crystal & space group & case & theory & remark & result \\
\hline
Ta2MoN3 & P-6m2 & P substituting for N (next to 6 Ta), 1 in 12 & PBEsol & - & ΔE$_{sub}$ 3.08 eV \\
TaMoCo4Pt2 & Amm2 & neutral Mo-on-Ta antisite, 32-atom cell, from the pure elements & r2SCAN+rVV10 & doubtful: it includes the strain energy of another functional's geometry & formation enthalpy 1.31 eV \\
Cu3BiSe4 & Pmn21 & - & SevenNet-l3i5 (machine-learned potential) & - & B$_{0}$ 58 GPa \\
chromium diarsenide & C2/m & (1 1 0) surface plane, 8.8 Å thin film & LDA & doubtful & vacuum work function 4.88 eV \\
CdHg$_{2}$S$_{3}$ & Cmc2$_{1}$ & (1 0 0) surface plane, 6.2 Å thin film & HISS+SOC & - & calculated E$_{g}$ 3.17 eV \\
NiHgF$_{6}$ & R$\bar{3}$ & neutral interstitial Li atom (Li$_{\mathrm{i}}$), 32 atoms/cell & PBEsol & - & net spin magnetic moment per cell 1 μB; maximum site-projected spin moment 0.231 μB \\
Ag$_{6}$Cu & R$\bar{3}$ & (11$\bar{2}$0) surface plane, 11.2 Å thin film & r2SCAN+SOC & - & vacuum work function 4.16 eV \\
HfSHBr & R3m & - & optPBE-vdW & - & cell volume per atom 18.4 A^3/atom \\
Cu2HgGeS2Se2 & Fmm2 & (110) surface, 14.0 Å film & HSE12 & - & calculated lowest direct bandgap 0.886 eV \\
Y$_{2}$PdGe & P2$_{1}$/m & (1 0 0) surface plane, 10.8 Å thin film & optB88-vdW & - & vacuum work function 3.23 eV \\
HfSnS$_{4}$ & C2/m & Bi atom occupying a Sn lattice site (Bi$_{\mathrm{Sn}}$), 1 out of 6 & HSE06+D3(BJ) & doubtful: it includes the strain energy of another functional's geometry & ΔE$_{sub}$ 1.54 eV \\
BaRhO6I & P312 & neutral He interstitial, 27-atom cell, from the pure elements & AM05 & doubtful: it includes the strain energy of another functional's geometry & formation enthalpy 0.37 eV \\
Hg$_{2}$SnGeAs$_{4}$ & I$\bar{4}$ & - & r2SCANh & doubtful: the k-points may have missed a band edge, or a crossing of bands & calculated energy gap between occupied and unoccupied states 0.026 eV \\
HfVBr$_{6}$ & P$\bar{3}$1m & neutral Hf self-interstitial (Hf$_{\mathrm{i}}$), relative to the pure elements, supercell of 24 atoms & r2SCAN & doubtful: it includes the strain energy of another functional's geometry & formation enthalpy 2.28 eV \\
boron monoselenide & P$\bar{3}$m1 & - & HSEsol & - & calculated E$_{g}$ 2.81 eV \\
Zr4SiC2P & P-6m2 & (11-20) surface, 8.4 Å film & r2SCAN+SOC & - & vacuum work function 3.06 eV \\